- amorphous In-Ga-Zn oxide (In:Ga:Zn = 1:1:2), Ga atom (bonded to 4 O; 3.61 Å from the defect) at an O vacancy holding two H (charge 0; as two H on metals; the missing O was bonded to 1 In and 3 Zn; nearest metals Zn at 1.8 Å, In at 2.1 Å, Zn at 2.1 Å, Zn at 2.6 Å and Zn at 3.5 Å): HSE06 on r2SCAN geometries (remark: such values missed their lab check; a learned potential made the glass) C_Q (e²qQ/h) of ⁷¹Ga -15.5 MHz
- underdense amorphous InGaZnO4 of density 5.24 g/cm³, Ga atom (bonded to 4 O at 1.82 to 1.88 Å), undefected host, quenched structure no. 4: HSE06 on r2SCAN geometries (remark: such values missed their lab check; a learned potential made the glass) C_Q (e²qQ/h) of ⁷¹Ga 15.1 MHz
- amorphous Ga2O3, Ga atom (bonded to 4 O; 2.78 Å from the defect) at interstitial H (charge +1; as a hydroxyl; nearest metals Ga at 2.4 Å, Ga at 2.5 Å, Ga at 2.8 Å, Ga at 3.3 Å and Ga at 3.3 Å): HSE06 on r2SCAN geometries (remark: such values missed their lab check; a learned potential made the glass; includes a lasting rearrangement of the glass) C_Q (e²qQ/h) of ⁷¹Ga 14.5 MHz
- amorphous mixed oxide of indium, gallium and zinc in the atomic proportions 4:2:3, Ga atom (bonded to 4 O; 3.03 Å from the defect) at an O vacancy holding two H (charge 0; as two H on metals; the missing O was bonded to 3 In; nearest metals In at 2.0 Å, In at 2.2 Å, In at 2.3 Å, Ga at 3.0 Å and Zn at 3.1 Å): LAK on r2SCAN geometries (remark: such values missed their lab check; a learned potential made the glass) C_Q (e²qQ/h) of ⁷¹Ga 8.2 MHz
- amorphous In-Ga-Zn oxide (In:Ga:Zn = 2:2:1), Ga atom (bonded to 4 O; 3.71 Å from the defect) (the lower in coupling of 2 such) at interstitial H (charge -1; as H on metal; nearest metals In at 1.9 Å, In at 1.9 Å, Zn at 3.0 Å, Ga at 3.3 Å and In at 3.4 Å): r2SCAN meta-GGA (remark: such values missed their lab check; a learned potential made the glass; usually not the lowest form at this charge) C_Q (e²qQ/h) of ⁷¹Ga -17.9 MHz, electric field gradient asymmetry parameter 0.56
- amorphous mixed oxide of indium, gallium and zinc in the atomic proportions 2:1:3, Ga atom (bonded to 4 O; to 5 O without the defect; 2.57 Å from the defect) at an O vacancy (charge +2; the missing O was bonded to 1 In, 1 Ga and 2 Zn; nearest metals Zn at 2.1 Å, Zn at 2.1 Å, In at 2.4 Å, Ga at 2.6 Å and In at 3.0 Å): HSE06 on r2SCAN geometries (remark: such values missed their lab check; a learned potential made the glass) C_Q (e²qQ/h) of ⁷¹Ga 25.6 MHz
- non-crystalline Ga-Zn oxide of metal composition Ga:Zn = 5:1, Ga atom (bonded to 4 O; 3.35 Å from the defect) at an O vacancy (charge 0; the missing O was bonded to 2 Ga and 1 Zn; nearest metals Ga at 1.6 Å, Ga at 1.8 Å, Zn at 2.5 Å, Ga at 3.0 Å and Ga at 3.3 Å): HSE06 on r2SCAN geometries (remark: such values missed their lab check; a learned potential made the glass) C_Q (e²qQ/h) of ⁷¹Ga 25.8 MHz
- amorphous mixed oxide of indium, gallium and zinc in the atomic proportions 1:3:6, Ga atom (bonded to 4 O; 3.47 Å from the defect) at interstitial H (charge -1; as H on metal; nearest metals Zn at 1.7 Å, In at 1.8 Å, In at 2.7 Å, Zn at 3.3 Å and In at 3.4 Å): r2SCAN meta-GGA (remark: such values missed their lab check; a learned potential made the glass; usually not the lowest form at this charge) C_Q (e²qQ/h) of ⁷¹Ga -14.3 MHz, electric field gradient asymmetry parameter 0.74
- amorphous mixed oxide of indium, gallium and zinc in the atomic proportions 1:3:2, Ga atom (bonded to 3 O and 1 H; to 4 O without the defect; 1.72 Å from the defect) at an O vacancy holding one H (charge +1; as H on metal; the missing O was bonded to 2 Ga and 1 Zn; nearest metals Ga at 2.0 Å, Ga at 2.0 Å, Zn at 2.9 Å, Ga at 3.2 Å and Ga at 3.3 Å): r2SCAN meta-GGA (remark: such values missed their lab check; a learned potential made the glass) C_Q (e²qQ/h) of ⁷¹Ga 23.9 MHz, electric field gradient asymmetry parameter 0.22
- amorphous In-Ga-Zn oxide (In:Ga:Zn = 2:3:1), Ga atom (bonded to 4 O; 3.59 Å from the defect) at an O vacancy (charge 0; the missing O was bonded to 1 In and 2 Ga; nearest metals Ga at 1.5 Å, Ga at 1.5 Å, In at 2.3 Å, Ga at 2.7 Å and Ga at 3.5 Å): LAK on r2SCAN geometries (remark: such values missed their lab check; a learned potential made the glass) C_Q (e²qQ/h) of ⁷¹Ga 18.1 MHz
- amorphous In-Ga oxide (In:Ga = 3:1), Ga atom (neighbours O at 1.79, 1.82 and 1.83 Å; H at 1.67 Å; nearest metal Ga at 3.06 Å; 1.67 Å from the defect) at an O vacancy holding one H (charge -1; as H on metal; the missing O was bonded to 2 In and 2 Ga; nearest metals Ga at 2.0 Å, In at 2.2 Å, In at 2.4 Å, Ga at 2.5 Å and Ga at 3.3 Å): LAK on r2SCAN geometries (remark: such values missed their lab check; a learned potential made the glass; it may ionize in a larger cell; metals trap two of the electrons, and in HSE06 such forms are almost never as stable as charge +1; includes a lasting rearrangement of the glass; the sign means little, as η is near 1) C_Q (e²qQ/h) of ⁷¹Ga -17.2 MHz, electric field gradient asymmetry parameter 0.99
- amorphous Ga-Zn oxide (Ga:Zn = 2:1), Ga atom (bonded to 4 O; 3.80 Å from the defect) at an O vacancy holding one H (charge -1; as H on metal; the missing O was bonded to 2 Ga and 1 Zn; nearest metals Ga at 1.4 Å, Zn at 1.5 Å, Ga at 2.1 Å, Zn at 3.1 Å and Ga at 3.3 Å): LAK on r2SCAN geometries (remark: such values missed their lab check; a learned potential made the glass; metals trap two of the electrons, and in HSE06 such forms are almost never as stable as charge +1) C_Q (e²qQ/h) of ⁷¹Ga -8.4 MHz
- non-crystalline Ga-Zn oxide of metal composition Ga:Zn = 1:2, Ga atom (bonded to 4 O; 3.93 Å from the defect) at an O vacancy holding two H (charge 0; as two H on metals; the missing O was bonded to 2 Ga and 1 Zn; nearest metals Ga at 1.8 Å, Zn at 2.0 Å, Zn at 2.5 Å, Zn at 2.6 Å and Zn at 3.5 Å): HSE06 on r2SCAN geometries (remark: such values missed their lab check; a learned potential made the glass; includes a lasting rearrangement of the glass) C_Q (e²qQ/h) of ⁷¹Ga 15.0 MHz
- amorphous In-Ga-Zn oxide (In:Ga:Zn = 1:2:1), Ga atom (bonded to 4 O; 3.43 Å from the defect) at interstitial H (charge -1; as H on metal; nearest metals In at 1.8 Å, In at 2.6 Å, In at 3.2 Å, In at 3.4 Å and Ga at 3.4 Å): HSE06 on r2SCAN geometries (remark: such values missed their lab check; a learned potential made the glass; usually not the lowest form at this charge) C_Q (e²qQ/h) of ⁷¹Ga -14.3 MHz
- amorphous In-Ga oxide (In:Ga = 1:1), Ga atom (bonded to 4 O; to 5 O without the defect; 3.94 Å from the defect) at an O vacancy (charge +2; the missing O was bonded to 4 In; nearest metals In at 2.1 Å, In at 2.2 Å, In at 2.5 Å, In at 2.7 Å and Ga at 3.7 Å): r2SCAN meta-GGA (remark: such values missed their lab check; a learned potential made the glass) C_Q (e²qQ/h) of ⁷¹Ga -20.0 MHz, electric field gradient asymmetry parameter 0.58
- non-crystalline In-Ga oxide of metal composition In:Ga = 2:1, Ga atom (bonded to 4 O; 3.33 Å from the defect) at interstitial H (charge +1; as a hydroxyl; nearest metals Ga at 2.3 Å, Ga at 2.5 Å, In at 2.7 Å, In at 3.1 Å and In at 3.3 Å): LAK on r2SCAN geometries (remark: such values missed their lab check; a learned potential made the glass; includes a lasting rearrangement of the glass) C_Q (e²qQ/h) of ⁷¹Ga 18.2 MHz
- amorphous mixed oxide of indium, gallium and zinc in the atomic proportions 1:1:4, Ga atom (bonded to 4 O; 3.97 Å from the defect) at an O vacancy (charge +2; the missing O was bonded to 1 In, 1 Ga and 1 Zn; nearest metals Ga at 1.9 Å, In at 2.1 Å, Zn at 2.3 Å, Zn at 3.2 Å and Zn at 3.3 Å): r2SCAN meta-GGA (remark: such values missed their lab check; a learned potential made the glass; includes a lasting rearrangement of the glass) C_Q (e²qQ/h) of ⁷¹Ga -14.4 MHz, electric field gradient asymmetry parameter 0.80